DFT results

wolframite-type scandium niobate / DFT (r2SCAN) / density ρ: 4.80 g/cm³ / E_hull (compound itself excluded from the hull): -54 meV atom⁻¹ / atomization energy per atom: 7.00 eV/atom
Fe3Co7 (P4/mmm) / DFT (r2SCAN) / density ρ: 8.60 g/cm³ / E_hull (compound itself excluded from the hull): 0 meV atom⁻¹ / atomization energy per atom: 4.82 eV/atom / DOS at the Fermi level: 0.53 per eV per atom
Na₃BiO(OH)₄·2H₂O (P1̄) / r2SCAN+rVV10 / density ρ: 3.66 g/cm³ / E_hull (compound itself excluded from the hull): -13 meV atom⁻¹ / atomization energy per atom: 3.68 eV/atom
Mg₂ZnSe₂S (Cc) / DFT (r2SCAN) / density ρ: 3.54 g/cm³ / E_hull (compound itself excluded from the hull): 39 meV atom⁻¹ / atomization energy per atom: 3.44 eV/atom
Th3OsTe2 (Pnma) / hybrid DFT (HSE06) / density ρ: 10.31 g/cm³ / E_hull (compound itself excluded from the hull): 36 meV atom⁻¹
Ba5In4Te4S7 (Imm2) / DFT (r2SCAN) / density ρ: 4.83 g/cm³ / E_hull (compound itself excluded from the hull): -5 meV atom⁻¹ / atomization energy per atom: 4.04 eV/atom
La₃SiN (Pnma) / DFT (PBEsol) / density ρ: 6.31 g/cm³ / E_hull (compound itself excluded from the hull): 26 meV atom⁻¹ / DOS at the Fermi level: 0.86 per eV per atom
Hf₅NbC₆ (C2/m) / DFT (r2SCAN) / density ρ: 11.95 g/cm³ / E_hull (compound itself excluded from the hull): -4 meV atom⁻¹ / atomization energy per atom: 8.02 eV/atom / DOS at the Fermi level: 0.16 per eV per atom
RaZnBi2 (I4/mmm) / r2SCAN+rVV10 / density ρ: 8.81 g/cm³ / E_hull (compound itself excluded from the hull): 5 meV atom⁻¹ / atomization energy per atom: 2.66 eV/atom / DOS at the Fermi level: 0.17 per eV per atom
ordered Cu₂Sn₀.₅Ge₀.₅ (Cmcm) / DFT (PBEsol) / density ρ: 8.69 g/cm³ / E_hull (compound itself excluded from the hull): 19 meV atom⁻¹ / DOS at the Fermi level: 0.34 per eV per atom
Gd₂RuPt (P4/mmm) / r2SCAN+rVV10 / density ρ: 12.34 g/cm³ / E_hull (compound itself excluded from the hull): -1 meV atom⁻¹ / atomization energy per atom: 6.09 eV/atom / DOS at the Fermi level: 0.24 per eV per atom
KBi₅S₈ (Cm) / r2SCAN+rVV10 / density ρ: 5.59 g/cm³ / atomization energy per atom: 3.27 eV/atom
iron mononitride (F4̄3m) / DFT (r2SCAN) / density ρ: 5.30 g/cm³ / E_hull (compound itself excluded from the hull): -106 meV atom⁻¹ / atomization energy per atom: 4.88 eV/atom
Ba8Sb10O27 (R-3) / DFT (r2SCAN) / density ρ: 6.59 g/cm³ / E_hull (compound itself excluded from the hull): 211 meV atom⁻¹ / atomization energy per atom: 4.62 eV/atom / DOS at the Fermi level: 0.06 per eV per atom
Ba₂CuIrO₆ (I4/m) / DFT (r2SCAN) / density ρ: 7.81 g/cm³ / E_hull (compound itself excluded from the hull): 14 meV atom⁻¹ / atomization energy per atom: 5.01 eV/atom
inverse spinel zinc orthostannate (Imma) / DFT (r2SCAN) / density ρ: 6.42 g/cm³ / E_hull (compound itself excluded from the hull): 19 meV atom⁻¹ / atomization energy per atom: 4.23 eV/atom [lab value: Zn2SnO4 (spinel, Fd-3m): density = 6.393 g/cm³ (X-ray density)]